DFT results

Crystal; Symmetry; Method; Result
Ca2YAg9; R-3m; r2SCAN; "Ca 3d partial density of states at the Fermi level per eV per Ca atom 0.53; Y 4d partial density of states at the Fermi level per eV per Y atom 1.31; Ag 4d partial density of states at the Fermi level per eV per Ag atom 0.051"
cubic TaNbVRu; F-43m; r2SCAN; "Ta 5d partial density of states at the Fermi level per eV per Ta atom 0.31; Nb 4d partial density of states at the Fermi level per eV per Nb atom 0.33; V 3d partial density of states at the Fermi level per eV per V atom 0.75; Ru 4d partial density of states at the Fermi level per eV per Ru atom 0.21"
TaNb2Au2; I4/mmm; r2SCAN; "Ta 5d partial density of states at the Fermi level per eV per Ta atom 0.52; Nb 4d partial density of states at the Fermi level per eV per Nb atom 1.05; Au 5d partial density of states at the Fermi level per eV per Au atom 0.11"
tetragonal ordered Ti₂Ga₂.₅Al₀.₅; P4/m; r2SCAN; "Ti 3d partial density of states at the Fermi level per eV per Ti atom 1.05; Ga 4s partial density of states at the Fermi level per eV per Ga atom 0.021; Ga 4p partial density of states at the Fermi level per eV per Ga atom 0.14; Al 3p partial density of states at the Fermi level per eV per Al atom 0.19"
Fe6NiRh; Cmmm; r2SCAN; "Fe 3d partial density of states at the Fermi level per eV per Fe atom 0.35; Ni 3d partial density of states at the Fermi level per eV per Ni atom 0.56; Rh 4d partial density of states at the Fermi level per eV per Rh atom 0.19"
tetragonal Ca₂P; I4/mmm; r2SCAN+rVV10; "Ca 3d partial density of states at the Fermi level per eV per Ca atom 0.19; P 3p partial density of states at the Fermi level per eV per P atom 0.038"
cubic Sc₆Ru₇Al₁₆; Fm-3m; r2SCAN; "Sc 3d partial density of states at the Fermi level per eV per Sc atom 0.90; Ru 4d partial density of states at the Fermi level per eV per Ru atom 0.64; Al 3p partial density of states at the Fermi level per eV per Al atom 0.36"
monoclinic NbPd₂Pt₂; C2/m; r2SCAN; "Nb 4d partial density of states at the Fermi level per eV per Nb atom 0.91; Pd 4d partial density of states at the Fermi level per eV per Pd atom 0.46; Pt 5d partial density of states at the Fermi level per eV per Pt atom 0.49"
cubic RhSi₆₄; P-43m; r2SCAN; "Rh 4d partial density of states at the Fermi level per eV per Rh atom 2.16; Si 3p partial density of states at the Fermi level per eV per Si atom 0.072"
trigonal MnNi₃Al₂; P-3m1; r2SCAN; "Mn 3d partial density of states at the Fermi level per eV per Mn atom 0.40; Ni 3d partial density of states at the Fermi level per eV per Ni atom 0.60; Al 3p partial density of states at the Fermi level per eV per Al atom 0.29"
L12-ordered NiPd₃; -; r2SCAN; "Ni 3d partial density of states at the Fermi level per eV per Ni atom 1.91; Pd 4d partial density of states at the Fermi level per eV per Pd atom 0.96"
V2Pd4Au3; C2/m; r2SCAN; "V 3d partial density of states at the Fermi level per eV per V atom 1.29; Pd 4d partial density of states at the Fermi level per eV per Pd atom 0.38; Au 5d partial density of states at the Fermi level per eV per Au atom 0.12"